We ran r2SCAN on Sc₃AlC₄ (space group Immm) and found that its elongation ratio of the Wulff shape is 1.03, its degree of flatness of the equilibrium particle shape is 1.22, its mean specific surface energy of the Wulff polyhedron is 1.64 J/m², its formation energy of a 5 nm nanoparticle is -0.408 eV atom⁻¹ and its sphericity of the Wulff shape is 0.90.

When ordered Ta₀.₅Nb₀.₅ (space group Cmmm) is calculated with r2SCAN, the elongation ratio of the Wulff shape is 1.01, the degree of flatness of the equilibrium particle shape is 1.004, the mean specific surface energy of the Wulff polyhedron is 2.47 J/m², the formation energy of a 5 nm nanoparticle is 0.350 eV atom⁻¹ and the sphericity of the Wulff shape is 0.96.

When La4ZrN4 (space group R-3m) is calculated with r2SCAN, the elongation ratio of the Wulff shape is 1, the degree of flatness of the equilibrium particle shape is 1.164, the fractional area of the dominant set of symmetry-equivalent faces on the Wulff polyhedron is 49 %, the mean specific surface energy of the Wulff polyhedron is 0.69 J/m², the formation energy of a 5 nm nanoparticle is -1.302 eV atom⁻¹ and the sphericity of the Wulff shape is 0.87.

We ran r2SCAN on NiPdPtGe (space group Fmmm) and found that its elongation ratio of the Wulff shape is 1.09, its degree of flatness of the equilibrium particle shape is 1.01, its fractional area of the dominant set of symmetry-equivalent faces on the Wulff polyhedron is 41 %, its mean specific surface energy of the Wulff polyhedron is 1.581 J/m², its formation energy of a 5 nm nanoparticle is -0.158 eV atom⁻¹ and its sphericity of the Wulff shape is 0.96.

When ordered In₀.₅Al₀.₅Sb (space group I-42d) is calculated with r2SCAN+rVV10, the elongation ratio of the Wulff shape is 1.01, the degree of flatness of the equilibrium particle shape is 1, the fractional area of the dominant set of symmetry-equivalent faces on the Wulff polyhedron is 53 %, the mean specific surface energy of the Wulff polyhedron is 0.67 J/m², the formation energy of a 5 nm nanoparticle is -0.051 eV atom⁻¹ and the sphericity of the Wulff shape is 0.94.

When stannite Cu₂ZnGeSe₄ is calculated with r2SCAN+rVV10, the elongation ratio of the Wulff shape is 1, the degree of flatness of the equilibrium particle shape is 1.163, the mean specific surface energy of the Wulff polyhedron is 0.60 J/m², the formation energy of a 5 nm nanoparticle is -0.318 eV atom⁻¹ and the sphericity of the Wulff shape is 0.95.

We ran r2SCAN on Y4TeS3 (space group P63/mmc) and found that its elongation ratio of the Wulff shape is 1.09, its degree of flatness of the equilibrium particle shape is 1, its fractional area of the dominant set of symmetry-equivalent faces on the Wulff polyhedron is 53 %, its mean specific surface energy of the Wulff polyhedron is 0.87 J/m², its formation energy of a 5 nm nanoparticle is -1.937 eV atom⁻¹ and its sphericity of the Wulff shape is 0.95.

We ran r2SCAN on TiTa₃B₄ (space group Pmm2) and found that its elongation ratio of the Wulff shape is 1.07, its degree of flatness of the equilibrium particle shape is 1.04, its fractional area of the dominant set of symmetry-equivalent faces on the Wulff polyhedron is 37 %, its mean specific surface energy of the Wulff polyhedron is 3.505 J/m², its formation energy of a 5 nm nanoparticle is -0.602 eV atom⁻¹ and its sphericity of the Wulff shape is 0.95.

When HfGe₂ (space group Cmcm) is calculated with r2SCAN, the elongation ratio of the Wulff shape is 1.07, the degree of flatness of the equilibrium particle shape is 1.22, the fractional area of the dominant set of symmetry-equivalent faces on the Wulff polyhedron is 29 %, the mean specific surface energy of the Wulff polyhedron is 1.194 J/m², the formation energy of a 5 nm nanoparticle is -0.311 eV atom⁻¹ and the sphericity of the Wulff shape is 0.94.

We ran r2SCAN+rVV10 on A15 Mo3Sn (space group Pm-3n) and found that its elongation ratio of the Wulff shape is 1, its degree of flatness of the equilibrium particle shape is 1, its fractional area of the dominant set of symmetry-equivalent faces on the Wulff polyhedron is 45 %, its mean specific surface energy of the Wulff polyhedron is 2.585 J/m², its formation energy of a 5 nm nanoparticle is 0.354 eV atom⁻¹ and its sphericity of the Wulff shape is 0.97.

We ran r2SCAN on Zr₉O₂N₄ (space group P-3c1) and found that its elongation ratio of the Wulff shape is 1.11, its degree of flatness of the equilibrium particle shape is 1, its mean specific surface energy of the Wulff polyhedron is 1.96 J/m², its formation energy of a 5 nm nanoparticle is -1.613 eV atom⁻¹ and its sphericity of the Wulff shape is 0.96.

We ran r2SCAN on Gd₂W₂O₉ (space group P2₁/c) and found that its elongation ratio of the Wulff shape is 1.05, its degree of flatness of the equilibrium particle shape is 1.23 and its sphericity of the Wulff shape is 0.905.

When Nb2PtSe7 (space group C2/m) is calculated with r2SCAN+D4, the elongation ratio of the Wulff shape is 1.41, the degree of flatness of the equilibrium particle shape is 2.76, the fractional area of the dominant set of symmetry-equivalent faces on the Wulff polyhedron is 60 %, the mean specific surface energy of the Wulff polyhedron is 0.32 J/m², the formation energy of a 5 nm nanoparticle is -0.667 eV atom⁻¹ and the sphericity of the Wulff shape is 0.71.

When Zr₄BN (space group Imma) is calculated with r2SCAN, the elongation ratio of the Wulff shape is 1.02, the degree of flatness of the equilibrium particle shape is 1.123, the fractional area of the dominant set of symmetry-equivalent faces on the Wulff polyhedron is 45 %, the mean specific surface energy of the Wulff polyhedron is 1.86 J/m², the formation energy of a 5 nm nanoparticle is -0.634 eV atom⁻¹ and the sphericity of the Wulff shape is 0.90.

We ran r2SCAN+rVV10 on BaGaN (space group C2/m) and found that its elongation ratio of the Wulff shape is 1.15, its degree of flatness of the equilibrium particle shape is 1.01, its fractional area of the dominant set of symmetry-equivalent faces on the Wulff polyhedron is 49 %, its mean specific surface energy of the Wulff polyhedron is 0.76 J/m², its formation energy of a 5 nm nanoparticle is -0.523 eV atom⁻¹ and its sphericity of the Wulff shape is 0.89.

When Sn₂AsTe₄ (space group C2/m) is calculated with r2SCAN+rVV10, the elongation ratio of the Wulff shape is 1.1, the degree of flatness of the equilibrium particle shape is 1.356, the fractional area of the dominant set of symmetry-equivalent faces on the Wulff polyhedron is 24 %, the mean specific surface energy of the Wulff polyhedron is 0.26 J/m², the formation energy of a 5 nm nanoparticle is -0.032 eV atom⁻¹ and the sphericity of the Wulff shape is 0.91.

When Sr4As2O (space group I4/mmm) is calculated with r2SCAN, the elongation ratio of the Wulff shape is 1, the degree of flatness of the equilibrium particle shape is 1.04, the fractional area of the dominant set of symmetry-equivalent faces on the Wulff polyhedron is 36 %, the mean specific surface energy of the Wulff polyhedron is 0.63 J/m², the formation energy of a 5 nm nanoparticle is -1.710 eV atom⁻¹ and the sphericity of the Wulff shape is 0.91.

When KC8 (space group Fddd) is calculated with r2SCAN, the elongation ratio of the Wulff shape is 1.03, the degree of flatness of the equilibrium particle shape is 11.14, the fractional area of the dominant set of symmetry-equivalent faces on the Wulff polyhedron is 82 %, the mean specific surface energy of the Wulff polyhedron is 0.52 J/m² and the sphericity of the Wulff shape is 0.42.

We ran r2SCAN on HfSnO₄ (space group Cmmm) and found that its elongation ratio of the Wulff shape is 1.19, its degree of flatness of the equilibrium particle shape is 1.125, its fractional area of the dominant set of symmetry-equivalent faces on the Wulff polyhedron is 37 %, its mean specific surface energy of the Wulff polyhedron is 1.49 J/m², its formation energy of a 5 nm nanoparticle is -2.660 eV atom⁻¹ and its sphericity of the Wulff shape is 0.93.

We ran r2SCAN on HfGe (space group Pnma) and found that its elongation ratio of the Wulff shape is 1.11, its degree of flatness of the equilibrium particle shape is 1.05, its fractional area of the dominant set of symmetry-equivalent faces on the Wulff polyhedron is 50 %, its mean specific surface energy of the Wulff polyhedron is 1.303 J/m², its formation energy of a 5 nm nanoparticle is -0.489 eV atom⁻¹ and its sphericity of the Wulff shape is 0.88.

We ran r2SCAN+rVV10 on MgCdSn2P4 (space group I-4) and found that its elongation ratio of the Wulff shape is 1.03, its degree of flatness of the equilibrium particle shape is 1, its fractional area of the dominant set of symmetry-equivalent faces on the Wulff polyhedron is 27 %, its mean specific surface energy of the Wulff polyhedron is 0.91 J/m², its formation energy of a 5 nm nanoparticle is -0.110 eV atom⁻¹ and its sphericity of the Wulff shape is 0.97.

We ran r2SCAN on Gd3NiSi2 (space group Pnma) and found that its elongation ratio of the Wulff shape is 1.22, its degree of flatness of the equilibrium particle shape is 1.1, its fractional area of the dominant set of symmetry-equivalent faces on the Wulff polyhedron is 37 %, its mean specific surface energy of the Wulff polyhedron is 1.17 J/m², its formation energy of a 5 nm nanoparticle is -0.546 eV atom⁻¹ and its sphericity of the Wulff shape is 0.94.

We ran r2SCAN on DyTaO4 (space group C2/c) and found that its elongation ratio of the Wulff shape is 1.17, its degree of flatness of the equilibrium particle shape is 1.37, its fractional area of the dominant set of symmetry-equivalent faces on the Wulff polyhedron is 32 %, its mean specific surface energy of the Wulff polyhedron is 1.12 J/m², its formation energy of a 5 nm nanoparticle is -3.464 eV atom⁻¹ and its sphericity of the Wulff shape is 0.905.

When Hf₂GeSb₃ (space group P-4m2) is calculated with r2SCAN+rVV10, the elongation ratio of the Wulff shape is 1, the degree of flatness of the equilibrium particle shape is 1.06, the fractional area of the dominant set of symmetry-equivalent faces on the Wulff polyhedron is 34 %, the mean specific surface energy of the Wulff polyhedron is 1.176 J/m², the formation energy of a 5 nm nanoparticle is -0.319 eV atom⁻¹ and the sphericity of the Wulff shape is 0.95.